Computed values

O_i point defect near the interface of a-Al₂O₃ on a-In₃GaZn₂O₈, host a-Al₂O₃, depth from interface 1: 1.3 Å, bonded neighbors: 2 O at q = +2, 3 Al at q = -2; DFT (r2SCAN) (remark: one site in one model; the glass itself may hold the carrier; includes a wider rearrangement of the stack; the defect moves or rebonds away from this site; not converged with the cell's size; its depth differs with its charge; the same calculation in HSE06 missed its lab check); thermodynamic transition level ε(0/-2) relative to the valence band maximum of amorphous In₃GaZn₂O₈ 0.75 eV
a free-standing (100) film of 6 cation layers cut from β (C2/m) Ga2O3, indexed on a 12.2 × 3.0 × 5.8 Å cell, 2×1 cell, bare, doped with 2 Mg for Ga and 1 O vacancy per 35 Å² cell, dopants in the outermost cation layer; one-shot HSE06 on r2SCAN+rVV10 orbitals and geometries (remark: not checked against measurements); solution energy (taking up rock-salt MgO and giving off β-Ga2O3) 0.600 eV per Mg
isolated Ne atom on free-standing pristine single-layer 1H-MoTe₂, at the top of the permeation barrier; r2SCAN+rVV10; largest atomic shift in the 2D host lattice 0.38 Å; energy penalty for distortion of the host sheet 1.72 eV; total spin moment Ms 0.00 μB
(001)-oriented polar orthorhombic Hf₀.₅Zr₀.₅O₂ (space group Pca2_1) between short-circuited (110)-oriented molybdenum electrodes, film of 8 cation layers, cation-ordered alloy, lattice-matched bcc Mo, sharp interfaces and one domain, cubic fluorite as the P = 0 reference, first metal plane of the top electrode made of Ru, P up, toward the top interface; TASK on r2SCAN+rVV10 geometries (remark: not checked against measurements; an electrode reconstructed); ΔSBH_n (top interface, relative to unmodified) 1.19 eV